{"formula": "the reaction Ru(hfac)2(CO)2* → Ru(hfac)2(CO)* + CO* on Ru(0001) precovered with 12.6 Si per nm²", "case": "1.59 nm² cell, hfac: hexafluoroacetylacetonate", "xc": "harmonic transition-state theory on r²SCAN+rVV10//rev-vdW-DF2", "remark": "the same calculation in rev-vdW-DF2 missed its lab check on clean surfaces' barriers; an adsorbed state may be short-lived; the layer has a lower arrangement that the search missed; the surface itself rearranges; the search may have missed a lower arrangement of the layer; may be too fast, as any rise to the separated fragments isn't counted", "decadic logarithm of the forward rate coefficient in s⁻¹ at 200 °C": 1.3, "decadic logarithm of the forward rate coefficient in s⁻¹ at 300 °C": 3.3, "decadic logarithm of the forward rate coefficient in s⁻¹ at 400 °C": 4.7}